formula & symmetry & case & functional & remark & result \\
\hline
low-density a-InGaZnO$_4$ (ρ = 4.75 g/cm³) & - & O atom (bonded to 2 In, 1 Ga and 1 Zn at 1.94 to 2.32 Å), no defects, quench #3 & r²SCAN with semicore states & such values missed their lab check; a learned potential made the glass & ¹⁷O quadrupole coupling C_Q (eQV_zz/h) 1.92 MHz \\
a-HfO$_2$/a-In$_3$GaZn$_2$O$_8$ stack & - & In atom (bonded to 5 O at 2.09 to 2.18 Å; 1.5 Å into the amorphous In3GaZn2O8 from the interface) in a stack & r²SCAN ΔSCF on HSE06 geometries & atoms' shifts narrowly missed their lab check; one small model of the interface & In 3d BE shift (reference: mean peak position inside the amorphous In$_3$GaZn$_2$O$_8$ film) 0.02 eV \\
an isolated pair of neutral Cs and Ir atoms & - & lowest electronic state found, head-on collision, by centre-of-mass energy & scalar-relativistic LDA & not checked against measurements & closest-approach distance at 300 eV 1.020 angstrom; closest-approach distance at 1000 eV 0.768 angstrom; closest-approach distance at 3000 eV 0.566 angstrom \\
4H-SiC & P6$_3$mc, No. 186 & complex formed by a substitutional O impurity at the C site and a substitutional As impurity at the Si site, 4H polytype, charge +2, spin 1/2, on the hexagonal site of C and the quasi-cubic site of Si, about Cs symmetry, nucleus: Si with 4 C at 1.86 to 1.89 Å, 2.97 Å from the atom with the most spin, mean of 2 alike & HSE06 hybrid DFT & the isotropic part lacks core polarization & ²⁹Si A-tensor principal component of least magnitude -26.2 MHz; median-magnitude eigenvalue of A(²⁹Si) -27.0 MHz; ²⁹Si HF tensor principal value A$_{ii}$ (largest in magnitude) -36.5 MHz \\